First-principles data

W_3 on fully CH3-terminated Si(111) (one CH3 on each top Si atom), non-reacted adsorption configuration | r²SCAN+rVV10 (remark: this method missed its lab check; may include a change of the surface itself; rests on an intact structure that is metastable against reacting with the surface; the flat form isn't level) | energy of the heaped or upright form less the flat-lying form 0.05 eV
a 3-atom Ni cluster on monolayer h-BN, unreacted with the surface | PBEsol (remark: the same calculation in r2SCAN+rVV10 missed its lab check) | energy of the heaped or upright form less the flat-lying form -0.57 eV
W5/Rh(111), non-reacted adsorption configuration | PBEsol (remark: the same calculation in r2SCAN+rVV10 missed its lab check; rests on an intact structure that is metastable against reacting with the surface) | energy of the heaped or upright form less the flat-lying form 0.96 eV
Ru6/Co(0001), non-reacted adsorption configuration | r²SCAN+rVV10 (remark: this method missed its lab check; a larger cell may hold a lower, longer shape; its magnetic state differs between methods) | energy of the heaped or upright form less the flat-lying form 1.21 eV
Cu_6/1T-PtSe2 (monolayer), non-reacted adsorption configuration | rev-vdW-DF2 (remark: the same calculation in r2SCAN+rVV10 missed its lab check) | energy of the heaped or upright form less the flat-lying form 0.08 eV
a 3-atom Ru cluster on monolayer 1T-SnS2, unreacted with the surface | r²SCAN+rVV10 (remark: this method missed its lab check; a much lower form may have been missed; rests on an intact structure that is metastable against reacting with the surface; its magnetic state differs between methods; the flat form isn't level) | energy of the heaped or upright form less the flat-lying form 0.67 eV
a 4-atom Pt cluster on bare AlN(10-10), unreacted with the surface | PBEsol (remark: the same calculation in r2SCAN+rVV10 missed its lab check; a larger cell may hold a lower, longer shape) | energy of the heaped or upright form less the flat-lying form 0.41 eV
Cu4/Ir(111), non-reacted adsorption configuration | RPBE (remark: the same calculation in r2SCAN+rVV10 missed its lab check) | energy of the heaped or upright form less the flat-lying form 0.54 eV
Cu_5 cluster on uncovered β-Mo2N(001), non-reacted adsorption configuration | PBEsol (remark: the same calculation in r2SCAN+rVV10 missed its lab check) | energy of the heaped or upright form less the flat-lying form 1.24 eV
Ir_2 cluster on uncovered β-Si3N4(0001), non-reacted adsorption configuration | rev-vdW-DF2 (remark: the same calculation in r2SCAN+rVV10 missed its lab check; the surface is metastable, as it has a lower form) | energy of the heaped or upright form less the flat-lying form 4.23 eV
Al3/Al(111), non-reacted adsorption configuration | RPBE (remark: the same calculation in r2SCAN+rVV10 missed its lab check) | energy of the heaped or upright form less the flat-lying form 0.99 eV
Sn cluster (n = 6) deposited on α-cristobalite SiO2(101) with 4.9 Q³ (single) silanols per nm², non-reacted adsorption configuration | PBEsol (remark: the same calculation in r2SCAN+rVV10 missed its lab check; the flat form isn't level) | energy of the heaped or upright form less the flat-lying form -1.50 eV
Au_4 on clean monoclinic HfO2(-111), non-reacted adsorption configuration | rev-vdW-DF2 (remark: the same calculation in r2SCAN+rVV10 missed its lab check; the flat form isn't level) | energy of the heaped or upright form less the flat-lying form 0.00 eV
a 6-atom Pd cluster on Cu(111), unreacted with the surface | RPBE (remark: the same calculation in r2SCAN+rVV10 missed its lab check; a larger cell may hold a lower, longer shape) | energy of the heaped or upright form less the flat-lying form 0.74 eV
cluster of 5 Ag atoms on the clean W termination of WC(0001), non-reacted adsorption configuration | RPBE (remark: the same calculation in r2SCAN+rVV10 missed its lab check) | energy of the heaped or upright form less the flat-lying form 0.37 eV
a 5-atom Cu cluster on bare RuO2(110), unreacted with the surface | r²SCAN+rVV10 (remark: this method missed its lab check; the slab's magnetism may be an artefact; the flat form may be barely stable, or a saddle) | energy of the heaped or upright form less the flat-lying form -0.74 eV
6-atom Au cluster on clean Ge(100), p(2×2) asymmetric-dimer reconstruction, non-reacted adsorption configuration | PBEsol (remark: the same calculation in r2SCAN+rVV10 missed its lab check; rests on an intact structure that is metastable against reacting with the surface) | energy of the heaped or upright form less the flat-lying form 0.72 eV
Ir_3 cluster on the clean TiC(100) surface, non-reacted adsorption configuration | RPBE (remark: the same calculation in r2SCAN+rVV10 missed its lab check) | energy of the heaped or upright form less the flat-lying form 1.46 eV
supported Ir_4 cluster on a single layer of MoS2, non-reacted adsorption configuration | rev-vdW-DF2 (remark: the same calculation in r2SCAN+rVV10 missed its lab check) | energy of the heaped or upright form less the flat-lying form -0.65 eV
a 3-atom Cu cluster on bare GaAs(110), unreacted with the surface | r²SCAN+rVV10 (remark: this method missed its lab check; an atom lies within the surface) | energy of the heaped or upright form less the flat-lying form 0.01 eV
W_2/hydroxylated α-Al2O3(0001) with 15.3 μ-OH per nm², non-reacted adsorption configuration | r²SCAN+rVV10 (remark: this method missed its lab check; may include a change of the surface itself; rests on an intact structure that is metastable against reacting with the surface; the flat form isn't level) | energy of the heaped or upright form less the flat-lying form -0.16 eV
W_5/θ-TaN(0001):NH (1 ML, on the next N sites), non-reacted adsorption configuration | PBEsol (remark: the same calculation in r2SCAN+rVV10 missed its lab check; a larger cell may hold a lower, longer shape; rests on an intact structure that is metastable against reacting with the surface; an idealized termination) | energy of the heaped or upright form less the flat-lying form -5.49 eV
a 3-atom Ru cluster on bare α-MoO3(010), unreacted with the surface | r²SCAN+rVV10 (remark: this method missed its lab check; an atom lies within the surface) | energy of the heaped or upright form less the flat-lying form 0.84 eV
a 4-atom Sn cluster on Ru(0001), unreacted with the surface | PBEsol (remark: the same calculation in r2SCAN+rVV10 missed its lab check) | energy of the heaped or upright form less the flat-lying form 1.43 eV